| Formula | Space group | System | Method | Remark | Result |
|---|---|---|---|---|---|
| zincblende GaAs | - | pair made of sulfur substituting for arsenic and copper substituting for gallium, charge -1, atom: S with 1 Cu at 2.35 Å and 3 Ga at 2.42 Å, part of the defect | r2SCAN | - | Bader charge of S (ground state) -0.85 e |
| TiSi2 | Fddd | sulfur at an interstitial site, a further low-energy defect structure, host Si dislodged to an off-lattice position by S taking its site, 5 Ti and 6 Si around the S atom, which lies 0.04 Å from the closest ideal Si site | r2SCAN | - | Bader charge of S -1.15 e; Bader volume of S 17.4 Å³ |
| zinc-blende ZnS(110), with one H2S for each top Zn, a third of them split into SH and H | - | surface S atom (bonded to Zn, and to Si of the adsorbate; accepting 2 H bonds from S; 0.2 Å below the adsorbate-free surface's top heavy atom) beside the adsorbed product of the step S-H* + Si2Cl6 → S-Si(SiCl3)Cl2* + HCl (SiCl3 = trichlorosilyl), coverage 0.82 per nm² | r2SCAN on r2SCAN+rVV10 geometries | the surface is metastable, as it has a lower form; the product may have lower forms | Bader charge of S (ground state) -1.20 e; Bader charge of S (with the core hole, counting its charge) -0.72 e |
| W | Pm-3n | vacancy-trapped sulfur, lowest-energy W site, S coordinated by 8 W | r2SCAN | - | Bader charge of S -1.06 e; Bader volume of S 15.1 Å³ |
| single S atom inserted into amorphous WN | - | in one cell, at the highest saddle of the easiest endless path, with nearby atoms N 2.17, W 2.25, W 2.26, W 2.58, W 2.64, W 2.84 Å away | r2SCAN | a learned potential made the glass | Bader charge of S -0.78 e; rough partial volume of S 17.9 Å³; largest displacement of a host atom (one of W) 1.30 Å |
| fluorinated monoclinic HfO2(001), with 7.6 bridging F per nm² | - | S atom (bonded to 2 H, and to Hf of the surface; donating an H bond to O) of intact adsorbed H2S, coverage 0.95 per nm² | r2SCAN on r2SCAN+rVV10 geometries | one of several forms of this termination; the surface is metastable, as it has a lower form | Bader charge of S (ground state) -0.08 e; Bader charge of S (with the core hole, counting its charge) -0.10 e; adsorbate's gain of Bader electrons with the core hole (which overstates the charge transfer) 0.21 |